At the DFT-HSE06 level, amorphous Ga-Zn-O (Ga:Zn = 1:1) containing one interstitial O<sub>2</sub> molecule (mean over sites next to voids) (remark: a learned potential made the glass; not checked against measurements; it may sooner change its charge at most sites; a lower hop is often missed; one hop doesn't show how mobile it is) shows a lowest single-hop diffusion barrier for O<sub>2</sub> (q = 0) of 1.27 eV.
At the DFT-HSE06 level, interstitial F in amorphous InGaZnO4 of low density (5.24 g/cm³) (mean over 3 sites with 2 In + 1 Ga around the defect's anion) (remark: a learned potential made the glass; not checked against measurements; a lower hop is often missed; one hop doesn't show how mobile it is) shows a lowest F hopping barrier, q = -1 of 0.58 eV.
According to HISS, Cl interstitial in an amorphous In-Zn mixed oxide (In:Zn = 2:1 by moles of metal) (per-site values, averaged) (remark: a learned potential made the glass; not checked against measurements; a lower hop is often missed; one hop doesn't show how mobile it is) has a lowest Cl hopping barrier, q = -1 of 1.32 eV.
At the HSE06 (relaxed in HSE06) level, an interstitial O2 molecule in amorphous In-Ga oxide (In:Ga = 1:2) (mean over sites beside voids) (remark: a learned potential made the glass; not checked against measurements; it may sooner change its charge at most sites; a lower hop is often missed; one hop doesn't show how mobile it is; the sites that gave a value needn't be typical) shows a lowest single-hop diffusion barrier for O<sub>2</sub> (q = 0) of 1.58 eV.